| Formula | System | Theory | Newly formed Ge–Br bond distance in the product state [angstrom] | Newly formed Ge–H bond distance in the product state [angstrom] |
|---|---|---|---|---|
| H-terminated Ge(100)-(2×1) (one H per dimer atom) | etch step (*Ge)2(*GeH)GeH + HBr(g) → (*Ge)(*GeH)GeHBr + *GeH (HBr breaking the Ge-Ge back bond), 1.28 nm² slab model | r2SCAN+rVV10 | 2.35 | 1.53 |